DFT results

Calculations on a C atom (in C5H7O2; bonded to 3 H and C; one of 2 alike) of reacted acetylacetone (enol) (split into C5H7O2 (on La) and H (on O)) on hydroxylated hexagonal La2O3(0001), with 10.0 OH per nm² (coverage 0.83 per nm²) with r2SCAN ΔSCF on r2SCAN+rVV10 geometries (remark: not checked against measurements; one of several forms of this termination; the surface is metastable, as it has a lower form; other products may be lower) yield an initial-state part of the C 1s shift (relative to C bonded to 3 H and C in gaseous Hacac, a mean over 2 such atoms) of -0.72 eV.
With r2SCAN ΔSCF on r2SCAN+rVV10 geometries, we obtain for a C atom (in C8H21N2Si; bonded to 2 H, N and C; C-N 1.46 Å, C-C 1.52 Å; one of 2 alike) of reacted SiH2(NEt2)2 (split into C8H21N2Si (on W) and H (on W)) on adsorbate-free W(110) (coverage 0.67 per nm²) (remark: not checked against measurements; other products may be lower) an initial-state part of the C 1s shift (relative to C bonded to 2 H, N and C in gaseous SiH2(NEt2)2, after adding the adsorbate-free surface's work function) of 1.28 eV.
With r2SCAN ΔSCF on r2SCAN+rVV10 geometries, we obtain for a C atom (bonded to H and 2 C; one of 3 alike) of intact adsorbed pyridine on clean (111) surface of Cu₂O (coverage 0.81 per nm²) (remark: not checked against measurements; another termination may be more stable; the surface is metastable, as it has a lower form; includes a rearrangement of the slab) an initial-state part of the C 1s shift (relative to C bonded to H and 2 C in gaseous pyridine, a mean over 3 such atoms) of 1.58 eV.
Calculations on a C atom (in C8H17FeN2; bonded to H, N and 2 C; one of 2 alike) of the adsorbed product of the step O-H* + Fe(iPr-amd)2 → O-Fe(iPr-amd)* + HiPr-amd (iPr-amd = N,N'-diisopropylacetamidinato) on α-cristobalite SiO₂(101) surface with 4.9 single silanol groups per nm² (coverage 0.61 per nm²) with r2SCAN ΔSCF on r2SCAN+rVV10 geometries (remark: not checked against measurements; the product may have lower forms) yield a C 1s XPS shift due to initial-state effects, relative to C with 4 bonded H neighbors in CH₄ vapor of 1.92 eV.
Calculations on a C atom (bonded to 3 H and C; one of 4 alike) of intact adsorbed SiH3(NiPr2) on bare TiN(100) (coverage 0.86 per nm²) with r2SCAN ΔSCF on r2SCAN+rVV10 geometries (remark: not checked against measurements) yield an initial-state part of the C 1s XPS chemical shift relative to carbon with 3 H and one C as bonded neighbors in SiH₃(NiPr₂) vapor (work function of the surface before adsorption added) of 0.00 eV.
Calculations on a C atom (bonded to O and Mo, and to N of the surface; C-O 1.33 Å, C-Mo 2.22 Å, C-surface N 1.35 Å) of intact adsorbed Mo(CO)6 on clean (10-10) surface of AlN (coverage 1.08 per nm²) with r2SCAN ΔSCF on r2SCAN+rVV10 geometries (remark: not checked against measurements; a bond of the surface opens) yield an initial-state part of the C 1s shift (relative to C bonded to O and Mo in gaseous hexacarbonylmolybdenum) of -0.75 eV.
Calculations on a C atom (bonded to O and Co; one of 2 alike) of intact adsorbed CoCp(CO)2 on clean (100) surface of MgO (coverage 0.71 per nm²) with r2SCAN ΔSCF on r2SCAN+rVV10 geometries (remark: not checked against measurements) yield an initial-state part of the C 1s shift (relative to C bonded to O and Co in gaseous CoCp(CO)2) of 0.70 eV.
With r2SCAN ΔSCF on r2SCAN+rVV10 geometries, we obtain for a C atom (in C5HF6O2; bonded to O and 2 C; one of 2 alike) of reacted hexafluoroacetylacetone (enol) (split into C5HF6O2 (on Y) and H (on O)) on hydroxylated bixbyite Y2O3(111), with 3.1 bridging OH per nm² (coverage 0.52 per nm²) (remark: not checked against measurements; other products may be lower) an initial-state part of the C 1s shift (relative to C bonded to O and 2 C in gaseous Hhfac, a mean over 2 such atoms) of -1.15 eV.
Calculations on a C atom (bonded to 3 H and C; one of 3 alike) of intact adsorbed tBuCOOH on p(2×1)-O/Mo(110) (0.5 ML, threefold hollow) (coverage 0.89 per nm²) with r2SCAN ΔSCF on r2SCAN+rVV10 geometries (remark: not checked against measurements) yield an initial-state part of the C 1s shift (relative to C bonded to 3 H and C in gaseous tBuCOOH, a mean over 3 such atoms, after adding the adsorbate-free surface's work function) of 0.99 eV.
Calculations on a C atom (bonded to H, 2 C and Zr) of intact adsorbed ZrCp(NMe2)3 on bare CoSi2(111), ending in a Si-Co-Si trilayer (coverage 0.91 per nm²) with r2SCAN ΔSCF on r2SCAN+rVV10 geometries (remark: not checked against measurements; partly dissociated, with a bond stretched by over 18%) yield an initial-state part of the C 1s shift (relative to C bonded to H, 2 C and Zr in gaseous ZrCp(NMe2)3, after adding the adsorbate-free surface's work function) of 0.89 eV.
Calculations on a C atom (in C2H5Ga; bonded to 3 H and C) of reacted GaEt3 (split into C2H5Ga (on Pd) and 2 × C2H5 (on Pd)) on adsorbate-free Pd(111) (coverage 0.95 per nm²) with r2SCAN ΔSCF on r2SCAN+rVV10 geometries (remark: not checked against measurements; other products may be lower) yield an initial-state part of the C 1s shift (relative to C bonded to 3 H and C in gaseous GaEt3, after adding the adsorbate-free surface's work function) of 1.30 eV.
Calculations on a C atom (in CH3In; bonded to 3 H and In) of reacted InMe3 (split into CH3In (on Ta) and 2 × CH3 (on Ta)) on adsorbate-free Ta(110) (coverage 0.81 per nm²) with r2SCAN ΔSCF on r2SCAN+rVV10 geometries (remark: not checked against measurements; other products may be lower) yield an initial-state part of the C 1s shift (relative to C bonded to 3 H and In in gaseous InMe3, after adding the adsorbate-free surface's work function) of 1.17 eV.